DFT results

## perovskite-phase PbTiO$_{3}$, (110) epitaxial film at a biaxial misfit strain of 0%, P1 phase
LDA results
remark: not checked against measurements
deformation energy vs. the unstressed lattice: 9.9 meV per formula unit
average biaxial stress (+ tensile, − compressive): 1.3 GPa